According to r2SCAN ΔSCF on r2SCAN+rVV10 geometries, a surface Zr atom (bonded to 6 O; 1.4 Å below the adsorbate-free surface's top heavy atom) beside intact adsorbed acetone on hydroxylated monoclinic ZrO2(-111), with 4.5 bridging OH per nm² (coverage 0.75 per nm²) (remark: its lab check passed, but had no case like this; a bond of the surface opens; less sure for a transition metal in a compound) has a ΔBE(Zr 3d5/2) vs. the substrate peak of 0.37 eV, an initial-state Zr 3d5/2 chemical shift referenced to the substrate signal of 0.28 eV and a ΔBE_final(Zr 3d5/2) vs. substrate peak of 0.09 eV.